the reaction Si(CH3)(OC(CH3)(CHC(CH3)(O)))* → acac* + SiCH3* on Pt(111), acac: acetylacetonate; rev-vdW-DF2; d$_{TS}$(Si-O), breaking bond: 2.38 Å; rigid-slab imaginary frequency at the first-order saddle point, given as a positive number: 89 cm-1; net Bader charge of the adsorbate at the transition state: 1.27 e; ZPE correction to the forward barrier: -0.04 eV